Relaxed structures from a DFT study of the Mo vacancy on Mo/Si-terminated C11b MoSi2(110)

They can include metastable forms and reference structures, such as a clean host or a free molecule. Learned potentials proposed many of the starting structures, and made any amorphous part.

A slab (45 Mo and 90 Si atoms), relaxed in r2SCAN with the first 54 atoms held:
135
Lattice="13.5521 0 0 6.7441 11.7548 0 0 0 24" pbc="T T F"
Mo 0 0 6.5
Mo 4.517 0 6.5
Mo 9.035 0 6.5
Si 2.268 1.314 6.5
Si 6.786 1.314 6.5
Si 11.303 1.314 6.5
Si 4.497 2.604 6.5
Si 9.014 2.604 6.5
Si 13.532 2.604 6.5
Mo 2.248 3.918 6.5
Mo 6.765 3.918 6.5
Mo 11.283 3.918 6.5
Si 4.516 5.232 6.5
Si 9.034 5.232 6.5
Si 13.551 5.232 6.5
Si 6.745 6.523 6.5
Si 11.262 6.523 6.5
Si 15.78 6.523 6.5
Mo 4.496 7.837 6.5
Mo 9.013 7.837 6.5
Mo 13.531 7.837 6.5
Si 6.764 9.15 6.5
Si 11.282 9.15 6.5
Si 15.799 9.15 6.5
Si 8.993 10.441 6.5
Si 13.51 10.441 6.5
Si 18.028 10.441 6.5
Si 1.114 0.645 8.764
Si 5.632 0.645 8.764
Si 10.149 0.645 8.764
Mo 3.383 1.959 8.764
Mo 7.9 1.959 8.764
Mo 12.417 1.959 8.764
Si 5.651 3.273 8.764
Si 10.168 3.273 8.764
Si 14.686 3.273 8.764
Si 3.362 4.564 8.764
Si 7.88 4.564 8.764
Si 12.397 4.564 8.764
Mo 5.631 5.877 8.764
Mo 10.148 5.877 8.764
Mo 14.665 5.877 8.764
Si 7.899 7.191 8.764
Si 12.416 7.191 8.764
Si 16.934 7.191 8.764
Si 5.61 8.482 8.764
Si 10.128 8.482 8.764
Si 14.645 8.482 8.764
Mo 7.879 9.796 8.764
Mo 12.396 9.796 8.764
Mo 16.913 9.796 8.764
Si 10.147 11.11 8.764
Si 14.665 11.11 8.764
Si 19.182 11.11 8.764
Mo 0 0 11.015
Mo 4.517 0 11.015
Mo 9.035 0 11.015
Si 2.263 1.311 11.029
Si 6.78 1.311 11.029
Si 11.298 1.311 11.029
Si 4.502 2.608 11.029
Si 9.02 2.608 11.029
Si 13.537 2.608 11.029
Mo 2.248 3.918 11.015
Mo 6.765 3.918 11.015
Mo 11.283 3.918 11.015
Si 4.511 5.229 11.029
Si 9.028 5.229 11.029
Si 13.546 5.229 11.029
Si 6.75 6.526 11.029
Si 11.268 6.526 11.029
Si 15.785 6.526 11.029
Mo 4.496 7.837 11.015
Mo 9.013 7.837 11.015
Mo 13.531 7.837 11.015
Si 6.759 9.147 11.029
Si 11.276 9.147 11.029
Si 15.794 9.147 11.029
Si 8.998 10.444 11.029
Si 13.516 10.444 11.029
Si 18.033 10.444 11.029
Si 1.111 0.643 13.31
Si 5.628 0.643 13.31
Si 10.146 0.643 13.31
Mo 3.383 1.959 13.263
Mo 7.9 1.959 13.263
Mo 12.417 1.959 13.263
Si 5.654 3.275 13.31
Si 10.172 3.275 13.31
Si 14.689 3.275 13.31
Si 3.359 4.562 13.31
Si 7.876 4.562 13.31
Si 12.394 4.562 13.31
Mo 5.631 5.877 13.263
Mo 10.148 5.877 13.263
Mo 14.665 5.877 13.263
Si 7.902 7.193 13.31
Si 12.42 7.193 13.31
Si 16.937 7.193 13.31
Si 5.607 8.48 13.31
Si 10.125 8.48 13.31
Si 14.642 8.48 13.31
Mo 7.879 9.796 13.263
Mo 12.396 9.796 13.263
Mo 16.913 9.796 13.263
Si 10.15 11.111 13.31
Si 14.668 11.111 13.31
Si 19.185 11.111 13.31
Mo 0 0 15.456
Mo 4.517 0 15.456
Mo 9.035 0 15.456
Si 2.287 1.325 15.546
Si 6.804 1.325 15.546
Si 11.322 1.325 15.546
Si 4.478 2.594 15.546
Si 8.996 2.594 15.546
Si 13.513 2.594 15.546
Mo 2.248 3.918 15.456
Mo 6.765 3.918 15.456
Mo 11.283 3.918 15.456
Si 4.535 5.243 15.546
Si 9.052 5.243 15.546
Si 13.57 5.243 15.546
Si 6.726 6.512 15.546
Si 11.244 6.512 15.546
Si 15.761 6.512 15.546
Mo 4.496 7.837 15.456
Mo 9.013 7.837 15.456
Mo 13.531 7.837 15.456
Si 6.783 9.161 15.546
Si 11.3 9.161 15.546
Si 15.818 9.161 15.546
Si 8.974 10.43 15.546
Si 13.492 10.43 15.546
Si 18.009 10.43 15.546

A slab (44 Mo and 90 Si atoms), relaxed in r2SCAN with the first 54 atoms held:
134
Lattice="13.5521 0 0 6.7441 11.7548 0 0 0 24" pbc="T T F"
Mo 0 0 6.5
Mo 4.517 0 6.5
Mo 9.035 0 6.5
Si 2.268 1.314 6.5
Si 6.786 1.314 6.5
Si 11.303 1.314 6.5
Si 4.497 2.604 6.5
Si 9.014 2.604 6.5
Si 13.532 2.604 6.5
Mo 2.248 3.918 6.5
Mo 6.765 3.918 6.5
Mo 11.283 3.918 6.5
Si 4.516 5.232 6.5
Si 9.034 5.232 6.5
Si 13.551 5.232 6.5
Si 6.745 6.523 6.5
Si 11.262 6.523 6.5
Si 15.78 6.523 6.5
Mo 4.496 7.837 6.5
Mo 9.013 7.837 6.5
Mo 13.531 7.837 6.5
Si 6.764 9.15 6.5
Si 11.282 9.15 6.5
Si 15.799 9.15 6.5
Si 8.993 10.441 6.5
Si 13.51 10.441 6.5
Si 18.028 10.441 6.5
Si 1.114 0.645 8.764
Si 5.632 0.645 8.764
Si 10.149 0.645 8.764
Mo 3.383 1.959 8.764
Mo 7.9 1.959 8.764
Mo 12.417 1.959 8.764
Si 5.651 3.273 8.764
Si 10.168 3.273 8.764
Si 14.686 3.273 8.764
Si 3.362 4.564 8.764
Si 7.88 4.564 8.764
Si 12.397 4.564 8.764
Mo 5.631 5.877 8.764
Mo 10.148 5.877 8.764
Mo 14.665 5.877 8.764
Si 7.899 7.191 8.764
Si 12.416 7.191 8.764
Si 16.934 7.191 8.764
Si 5.61 8.482 8.764
Si 10.128 8.482 8.764
Si 14.645 8.482 8.764
Mo 7.879 9.796 8.764
Mo 12.396 9.796 8.764
Mo 16.913 9.796 8.764
Si 10.147 11.11 8.764
Si 14.665 11.11 8.764
Si 19.182 11.11 8.764
Mo 0 0 11.006
Mo 4.517 0.003 11.016
Si 2.257 1.307 11.048
Si 6.78 1.313 11.027
Si 11.301 1.304 11.024
Si 4.499 2.606 11.031
Si 9.019 2.607 11.026
Si 13.541 2.601 11.024
Mo 2.25 3.916 11.016
Mo 6.765 3.918 11.015
Mo 11.287 3.911 11.02
Si 4.513 5.227 11.027
Si 9.031 5.23 11.031
Si 13.546 5.229 11.026
Si 6.75 6.526 11.026
Si 11.265 6.524 11.031
Si 15.784 6.528 11.027
Mo 9.009 7.844 11.02
Mo 13.531 7.837 11.015
Mo 18.046 7.838 11.016
Si 11.277 9.148 11.026
Si 15.797 9.149 11.031
Si 6.755 9.154 11.024
Si 13.516 10.442 11.027
Si 18.039 10.448 11.048
Si 8.995 10.451 11.024
Mo 15.779 11.752 11.016
Si 5.63 0.639 13.307
Si 10.141 0.651 13.291
Mo 3.364 1.949 13.292
Mo 7.894 1.962 13.258
Mo 12.42 1.955 13.256
Si 5.65 3.272 13.316
Si 10.168 3.28 13.313
Si 14.685 3.283 13.291
Si 3.356 4.565 13.307
Si 7.875 4.561 13.307
Si 12.391 4.567 13.313
Mo 5.63 5.871 13.258
Mo 10.148 5.877 13.262
Mo 14.666 5.884 13.258
Si 7.905 7.187 13.313
Si 12.421 7.193 13.307
Si 16.94 7.19 13.307
Si 5.611 8.472 13.291
Si 10.128 8.475 13.313
Si 14.646 8.482 13.316
Mo 7.876 9.8 13.257
Mo 12.402 9.793 13.258
Mo 16.932 9.806 13.292
Si 10.155 11.104 13.291
Si 14.666 11.116 13.307
Si 1.086 0.629 13.357
Si 19.21 11.126 13.355
Mo 9.022 0.01 15.448
Mo 15.798 3.935 15.448
Mo 4.499 7.821 15.449
Mo 11.273 11.744 15.449
Si 6.804 1.325 15.533
Si 11.272 1.332 15.493
Si 13.531 2.641 15.493
Mo 6.768 3.919 15.453
Mo 11.297 3.893 15.458
Si 4.536 5.242 15.533
Si 9.057 5.245 15.546
Si 11.239 6.508 15.546
Si 15.76 6.513 15.533
Mo 13.528 7.835 15.453
Mo 8.999 7.86 15.459
Si 6.766 9.112 15.493
Si 9.027 10.419 15.494
Si 13.492 10.429 15.533
Si 2.292 1.328 15.576
Si 4.463 2.585 15.581
Si 8.991 2.587 15.558
Si 13.579 5.244 15.558
Si 6.718 6.511 15.558
Si 11.306 9.167 15.558
Si 15.833 9.17 15.581
Si 18.004 10.428 15.576

A slab (44 Mo and 90 Si atoms), relaxed in r2SCAN with the first 54 atoms held:
134
Lattice="13.5521 0 0 6.7441 11.7548 0 0 0 24" pbc="T T F"
Mo 0 0 6.5
Mo 4.517 0 6.5
Mo 9.035 0 6.5
Si 2.268 1.314 6.5
Si 6.786 1.314 6.5
Si 11.303 1.314 6.5
Si 4.497 2.604 6.5
Si 9.014 2.604 6.5
Si 13.532 2.604 6.5
Mo 2.248 3.918 6.5
Mo 6.765 3.918 6.5
Mo 11.283 3.918 6.5
Si 4.516 5.232 6.5
Si 9.034 5.232 6.5
Si 13.551 5.232 6.5
Si 6.745 6.523 6.5
Si 11.262 6.523 6.5
Si 15.78 6.523 6.5
Mo 4.496 7.837 6.5
Mo 9.013 7.837 6.5
Mo 13.531 7.837 6.5
Si 6.764 9.15 6.5
Si 11.282 9.15 6.5
Si 15.799 9.15 6.5
Si 8.993 10.441 6.5
Si 13.51 10.441 6.5
Si 18.028 10.441 6.5
Si 1.114 0.645 8.764
Si 5.632 0.645 8.764
Si 10.149 0.645 8.764
Mo 3.383 1.959 8.764
Mo 7.9 1.959 8.764
Mo 12.417 1.959 8.764
Si 5.651 3.273 8.764
Si 10.168 3.273 8.764
Si 14.686 3.273 8.764
Si 3.362 4.564 8.764
Si 7.88 4.564 8.764
Si 12.397 4.564 8.764
Mo 5.631 5.877 8.764
Mo 10.148 5.877 8.764
Mo 14.665 5.877 8.764
Si 7.899 7.191 8.764
Si 12.416 7.191 8.764
Si 16.934 7.191 8.764
Si 5.61 8.482 8.764
Si 10.128 8.482 8.764
Si 14.645 8.482 8.764
Mo 7.879 9.796 8.764
Mo 12.396 9.796 8.764
Mo 16.913 9.796 8.764
Si 10.147 11.11 8.764
Si 14.665 11.11 8.764
Si 19.182 11.11 8.764
Mo 4.516 0.001 11.013
Mo 9.04 0.001 11.015
Mo 13.545 0.007 11.014
Si 2.277 1.316 11.001
Si 6.779 1.31 11.027
Si 11.298 1.31 11.029
Si 4.506 2.611 11.028
Si 9.02 2.608 11.024
Si 13.536 2.611 11.027
Mo 6.766 3.915 11.007
Mo 11.289 3.907 11.018
Mo 15.797 3.918 11.014
Si 4.513 5.229 11.03
Si 9.026 5.233 11.029
Si 13.545 5.233 11.024
Si 6.751 6.526 11.045
Si 11.264 6.527 11.029
Si 15.787 6.53 11.03
Mo 4.502 7.841 11.03
Mo 9.009 7.838 11.021
Mo 13.531 7.838 11.013
Si 6.761 9.138 11.041
Si 11.275 9.148 11.027
Si 15.795 9.147 11.037
Si 13.517 10.444 11.03
Si 18.025 10.433 11.017
Si 8.994 10.437 11.059
Si 1.155 0.664 13.192
Mo 10.146 5.876 13.246
Si 19.168 11.06 13.223
Si 5.627 0.64 13.304
Si 10.155 0.648 13.305
Mo 12.436 1.935 13.302
Mo 3.373 1.962 13.259
Mo 7.897 1.951 13.256
Si 5.646 3.262 13.299
Si 10.165 3.28 13.3
Si 14.682 3.288 13.298
Si 3.356 4.567 13.313
Si 7.873 4.563 13.296
Si 12.388 4.572 13.299
Mo 5.623 5.847 13.262
Mo 14.663 5.884 13.254
Si 12.416 7.196 13.302
Si 16.949 7.191 13.317
Si 10.121 8.471 13.32
Si 14.652 8.488 13.31
Mo 7.901 9.83 13.258
Mo 12.406 9.8 13.26
Mo 16.922 9.81 13.279
Si 10.144 11.097 13.323
Si 14.673 11.115 13.309
Si 7.88 7.205 13.352
Si 5.638 8.469 13.407
Si 0.013 0.005 15.287
Mo 6.76 3.888 15.431
Mo 11.263 3.953 15.441
Mo 13.532 7.857 15.441
Mo 9.078 0.023 15.453
Si 6.804 1.296 15.542
Si 8.968 2.628 15.546
Mo 15.757 3.917 15.454
Si 9.004 5.221 15.515
Si 13.552 5.304 15.546
Si 11.215 6.547 15.522
Si 15.794 6.529 15.522
Mo 4.483 7.79 15.49
Mo 9.017 7.785 15.477
Si 11.317 9.133 15.537
Si 13.494 10.471 15.539
Mo 11.221 11.736 15.453
Si 2.346 1.365 15.558
Si 11.19 1.452 15.569
Si 4.487 2.604 15.56
Si 13.463 2.787 15.563
Si 4.538 5.205 15.559
Si 6.721 6.494 15.584
Si 15.793 9.158 15.558
Si 9.075 10.287 15.609
Si 17.975 10.314 15.656

A slab (44 Mo and 90 Si atoms), relaxed in r2SCAN with the first 54 atoms held:
134
Lattice="13.5521 0 0 6.7441 11.7548 0 0 0 24" pbc="T T F"
Mo 0 0 6.5
Mo 4.517 0 6.5
Mo 9.035 0 6.5
Si 2.268 1.314 6.5
Si 6.786 1.314 6.5
Si 11.303 1.314 6.5
Si 4.497 2.604 6.5
Si 9.014 2.604 6.5
Si 13.532 2.604 6.5
Mo 2.248 3.918 6.5
Mo 6.765 3.918 6.5
Mo 11.283 3.918 6.5
Si 4.516 5.232 6.5
Si 9.034 5.232 6.5
Si 13.551 5.232 6.5
Si 6.745 6.523 6.5
Si 11.262 6.523 6.5
Si 15.78 6.523 6.5
Mo 4.496 7.837 6.5
Mo 9.013 7.837 6.5
Mo 13.531 7.837 6.5
Si 6.764 9.15 6.5
Si 11.282 9.15 6.5
Si 15.799 9.15 6.5
Si 8.993 10.441 6.5
Si 13.51 10.441 6.5
Si 18.028 10.441 6.5
Si 1.114 0.645 8.764
Si 5.632 0.645 8.764
Si 10.149 0.645 8.764
Mo 3.383 1.959 8.764
Mo 7.9 1.959 8.764
Mo 12.417 1.959 8.764
Si 5.651 3.273 8.764
Si 10.168 3.273 8.764
Si 14.686 3.273 8.764
Si 3.362 4.564 8.764
Si 7.88 4.564 8.764
Si 12.397 4.564 8.764
Mo 5.631 5.877 8.764
Mo 10.148 5.877 8.764
Mo 14.665 5.877 8.764
Si 7.899 7.191 8.764
Si 12.416 7.191 8.764
Si 16.934 7.191 8.764
Si 5.61 8.482 8.764
Si 10.128 8.482 8.764
Si 14.645 8.482 8.764
Mo 7.879 9.796 8.764
Mo 12.396 9.796 8.764
Mo 16.913 9.796 8.764
Si 10.147 11.11 8.764
Si 14.665 11.11 8.764
Si 19.182 11.11 8.764
Mo 4.521 0.007 11.006
Mo 13.536 0 11.031
Si 2.27 1.317 11.008
Si 6.779 1.313 11.038
Si 11.297 1.31 11.047
Si 4.5 2.608 11.027
Si 9.012 2.607 11.033
Si 13.53 2.61 11.03
Mo 6.759 3.916 11.003
Mo 11.286 3.911 11.021
Mo 15.787 3.921 11.011
Si 4.495 5.226 11.011
Si 9.024 5.226 11.016
Si 13.547 5.237 11.025
Si 6.751 6.521 11
Si 11.27 6.529 11.021
Si 15.789 6.538 11.046
Mo 9.017 7.832 10.994
Mo 13.537 7.843 11.02
Mo 18.052 7.849 11.025
Si 6.757 9.132 11.027
Si 11.279 9.152 11.026
Si 9.007 10.445 11.008
Si 13.517 10.449 11.037
Si 15.811 9.153 11.07
Si 18.034 10.434 11.059
Mo 15.795 11.745 11.053
Si 1.146 0.658 13.214
Mo 5.609 5.835 13.192
Mo 10.145 5.883 13.231
Mo 7.933 9.77 13.184
Si 5.604 0.644 13.322
Mo 3.36 1.957 13.258
Mo 7.874 1.974 13.27
Mo 12.426 1.972 13.316
Si 5.635 3.272 13.312
Si 10.154 3.288 13.298
Si 14.674 3.29 13.312
Si 3.352 4.561 13.291
Si 7.864 4.566 13.297
Si 12.391 4.595 13.291
Mo 14.669 5.905 13.274
Si 7.888 7.138 13.261
Si 12.4 7.207 13.304
Si 5.623 8.372 13.325
Si 10.11 8.472 13.304
Si 14.633 8.507 13.311
Mo 12.385 9.802 13.269
Si 10.12 11.088 13.292
Si 14.66 11.135 13.34
Si 19.198 11.123 13.33
Si 10.155 0.664 13.362
Si 16.932 7.191 13.351
Mo 16.944 9.796 13.384
Mo 6.367 9.632 15.348
Si 13.471 0.379 15.425
Mo 15.767 3.92 15.447
Mo 6.732 4.004 15.441
Mo 11.25 4.003 15.421
Si 6.337 7.016 15.423
Mo 8.87 7.79 15.414
Mo 11.147 11.731 15.443
Mo 9.007 0.109 15.495
Si 2.281 1.383 15.549
Si 4.456 2.627 15.545
Si 9.024 5.245 15.519
Si 4.505 5.327 15.504
Si 11.142 6.58 15.537
Mo 13.486 7.886 15.452
Si 11.216 9.136 15.532
Si 6.736 1.401 15.564
Si 11.214 1.518 15.647
Si 8.938 2.685 15.557
Si 13.53 5.342 15.562
Si 15.714 6.5 15.578
Si 15.601 9.24 15.567
Si 8.922 10.273 15.59
Si 13.406 10.514 15.555
Si 13.443 2.858 15.652
Si 17.655 10.327 15.979

A slab (44 Mo and 90 Si atoms), relaxed in r2SCAN with the first 54 atoms held:
134
Lattice="13.5521 0 0 6.7441 11.7548 0 0 0 24" pbc="T T F"
Mo 0 0 6.5
Mo 4.517 0 6.5
Mo 9.035 0 6.5
Si 2.268 1.314 6.5
Si 6.786 1.314 6.5
Si 11.303 1.314 6.5
Si 4.497 2.604 6.5
Si 9.014 2.604 6.5
Si 13.532 2.604 6.5
Mo 2.248 3.918 6.5
Mo 6.765 3.918 6.5
Mo 11.283 3.918 6.5
Si 4.516 5.232 6.5
Si 9.034 5.232 6.5
Si 13.551 5.232 6.5
Si 6.745 6.523 6.5
Si 11.262 6.523 6.5
Si 15.78 6.523 6.5
Mo 4.496 7.837 6.5
Mo 9.013 7.837 6.5
Mo 13.531 7.837 6.5
Si 6.764 9.15 6.5
Si 11.282 9.15 6.5
Si 15.799 9.15 6.5
Si 8.993 10.441 6.5
Si 13.51 10.441 6.5
Si 18.028 10.441 6.5
Si 1.114 0.645 8.764
Si 5.632 0.645 8.764
Si 10.149 0.645 8.764
Mo 3.383 1.959 8.764
Mo 7.9 1.959 8.764
Mo 12.417 1.959 8.764
Si 5.651 3.273 8.764
Si 10.168 3.273 8.764
Si 14.686 3.273 8.764
Si 3.362 4.564 8.764
Si 7.88 4.564 8.764
Si 12.397 4.564 8.764
Mo 5.631 5.877 8.764
Mo 10.148 5.877 8.764
Mo 14.665 5.877 8.764
Si 7.899 7.191 8.764
Si 12.416 7.191 8.764
Si 16.934 7.191 8.764
Si 5.61 8.482 8.764
Si 10.128 8.482 8.764
Si 14.645 8.482 8.764
Mo 7.879 9.796 8.764
Mo 12.396 9.796 8.764
Mo 16.913 9.796 8.764
Si 10.147 11.11 8.764
Si 14.665 11.11 8.764
Si 19.182 11.11 8.764
Mo 4.522 0.003 11.009
Mo 9.042 0.006 11.024
Si 2.271 1.317 11.011
Si 6.78 1.31 11.029
Si 11.299 1.312 11.049
Si 4.502 2.61 11.025
Si 9.017 2.606 11.025
Si 13.53 2.605 11.039
Mo 6.762 3.914 11.004
Mo 11.285 3.915 11.029
Mo 15.793 3.916 11.017
Si 4.513 5.226 11.029
Si 9.02 5.234 11.017
Si 13.544 5.234 11.023
Si 6.756 6.521 11.047
Si 11.263 6.541 11.015
Si 15.783 6.528 11.023
Mo 4.498 7.838 11.023
Mo 9.01 7.838 10.998
Mo 13.532 7.843 11.006
Si 6.755 9.129 11.011
Si 11.275 9.148 11.042
Si 15.797 9.156 11.046
Si 9.016 10.435 11.003
Si 13.519 10.447 11.029
Mo 6.739 11.745 11.047
Si 18.03 10.439 11.052
Si 1.151 0.667 13.229
Mo 10.142 5.895 13.226
Mo 14.664 5.886 13.25
Mo 7.905 9.779 13.207
Si 5.619 0.642 13.312
Si 10.152 0.652 13.339
Mo 3.374 1.967 13.258
Mo 7.884 1.962 13.259
Mo 12.425 1.956 13.332
Si 5.644 3.262 13.302
Si 10.152 3.286 13.303
Si 14.672 3.292 13.317
Si 3.35 4.567 13.317
Si 7.87 4.556 13.271
Si 12.389 4.585 13.301
Mo 5.641 5.859 13.272
Si 12.423 7.199 13.267
Si 16.914 7.186 13.307
Si 5.593 8.412 13.311
Si 10.117 8.472 13.346
Si 14.647 8.491 13.296
Mo 12.391 9.798 13.276
Mo 16.893 9.802 13.285
Si 10.133 11.105 13.298
Si 14.67 11.126 13.325
Si 7.926 7.179 13.38
Si 19.162 11.102 13.364
Si 13.535 0.399 15.437
Mo 6.747 3.923 15.43
Mo 11.208 4.04 15.432
Mo 4.481 7.756 15.449
Mo 13.525 7.862 15.421
Mo 6.637 9.667 15.393
Mo 11.203 11.74 15.442
Mo 9.062 0.054 15.477
Si 6.781 1.329 15.541
Si 4.48 2.612 15.543
Mo 15.753 3.915 15.451
Si 8.959 5.266 15.454
Si 11.277 6.56 15.474
Si 11.328 9.142 15.544
Si 9.111 10.128 15.541
Si 2.331 1.361 15.558
Si 8.951 2.663 15.558
Si 4.519 5.214 15.566
Si 13.546 5.339 15.561
Si 15.764 6.52 15.558
Si 6.734 6.651 15.556
Si 15.756 9.113 15.555
Si 13.488 10.485 15.557
Si 11.194 1.536 15.659
Si 13.398 2.857 15.684
Si 17.792 10.274 15.857

A slab (44 Mo and 90 Si atoms), relaxed in r2SCAN with the first 54 atoms held:
134
Lattice="13.5521 0 0 6.7441 11.7548 0 0 0 24" pbc="T T F"
Mo 0 0 6.5
Mo 4.517 0 6.5
Mo 9.035 0 6.5
Si 2.268 1.314 6.5
Si 6.786 1.314 6.5
Si 11.303 1.314 6.5
Si 4.497 2.604 6.5
Si 9.014 2.604 6.5
Si 13.532 2.604 6.5
Mo 2.248 3.918 6.5
Mo 6.765 3.918 6.5
Mo 11.283 3.918 6.5
Si 4.516 5.232 6.5
Si 9.034 5.232 6.5
Si 13.551 5.232 6.5
Si 6.745 6.523 6.5
Si 11.262 6.523 6.5
Si 15.78 6.523 6.5
Mo 4.496 7.837 6.5
Mo 9.013 7.837 6.5
Mo 13.531 7.837 6.5
Si 6.764 9.15 6.5
Si 11.282 9.15 6.5
Si 15.799 9.15 6.5
Si 8.993 10.441 6.5
Si 13.51 10.441 6.5
Si 18.028 10.441 6.5
Si 1.114 0.645 8.764
Si 5.632 0.645 8.764
Si 10.149 0.645 8.764
Mo 3.383 1.959 8.764
Mo 7.9 1.959 8.764
Mo 12.417 1.959 8.764
Si 5.651 3.273 8.764
Si 10.168 3.273 8.764
Si 14.686 3.273 8.764
Si 3.362 4.564 8.764
Si 7.88 4.564 8.764
Si 12.397 4.564 8.764
Mo 5.631 5.877 8.764
Mo 10.148 5.877 8.764
Mo 14.665 5.877 8.764
Si 7.899 7.191 8.764
Si 12.416 7.191 8.764
Si 16.934 7.191 8.764
Si 5.61 8.482 8.764
Si 10.128 8.482 8.764
Si 14.645 8.482 8.764
Mo 7.879 9.796 8.764
Mo 12.396 9.796 8.764
Mo 16.913 9.796 8.764
Si 10.147 11.11 8.764
Si 14.665 11.11 8.764
Si 19.182 11.11 8.764
Mo 0.005 0.001 11.021
Mo 9.04 0.003 11.018
Si 2.275 1.311 10.995
Si 6.785 1.314 11.025
Si 4.518 2.608 10.999
Si 9.022 2.612 11.033
Mo 6.769 3.926 11.005
Mo 11.296 3.912 11.046
Mo 15.785 3.914 11.038
Si 4.517 5.234 11.013
Si 9.029 5.229 11.035
Si 6.748 6.523 11.028
Si 11.263 6.52 11.036
Si 15.776 6.525 11.04
Mo 9.002 7.842 11.015
Mo 13.534 7.83 11.024
Mo 18.04 7.839 11.022
Si 6.753 9.139 11.021
Si 11.275 9.144 11.02
Si 15.789 9.151 11.032
Si 8.999 10.432 11.014
Si 13.517 10.448 11.024
Si 18.014 10.443 11
Mo 11.262 11.751 10.994
Si 11.312 1.323 11.071
Si 13.533 2.608 11.056
Si 13.542 5.231 11.058
Si 1.221 0.604 13.195
Mo 3.428 1.925 13.178
Si 3.389 4.57 13.229
Mo 12.391 9.809 13.241
Si 19.134 11.102 13.186
Si 5.622 0.64 13.298
Si 10.142 0.674 13.327
Mo 12.432 1.94 13.336
Mo 7.889 1.965 13.258
Si 5.622 3.248 13.289
Si 10.172 3.287 13.342
Si 7.858 4.556 13.317
Mo 5.607 5.874 13.263
Mo 10.129 5.882 13.264
Mo 14.673 5.891 13.326
Si 7.888 7.18 13.303
Si 12.402 7.198 13.303
Si 16.918 7.21 13.326
Si 5.598 8.474 13.315
Si 10.116 8.481 13.294
Si 14.635 8.512 13.303
Mo 7.836 9.797 13.272
Mo 16.923 9.823 13.277
Si 10.143 11.086 13.279
Si 14.653 11.127 13.306
Si 14.651 3.289 13.364
Si 12.408 4.557 13.402
Mo 1.723 1.762 15.313
Si 6.69 11.618 15.295
Mo 6.654 3.884 15.435
Si 15.704 4.274 15.423
Mo 8.991 7.852 15.431
Mo 13.493 7.917 15.424
Mo 11.162 11.741 15.425
Mo 9.028 0.06 15.451
Si 6.734 1.297 15.515
Si 4.324 2.494 15.529
Mo 11.249 4.015 15.527
Si 9.025 5.247 15.542
Si 11.215 6.604 15.546
Mo 18.032 7.854 15.458
Si 11.264 9.168 15.532
Si 11.087 1.537 15.598
Si 8.892 2.669 15.564
Si 4.524 5.29 15.553
Si 6.721 6.482 15.558
Si 6.794 8.998 15.63
Si 15.759 9.244 15.583
Si 9.006 10.446 15.551
Si 17.931 10.419 15.601
Si 13.415 10.501 15.552
Si 13.454 5.413 15.687
Si 15.686 6.756 15.677
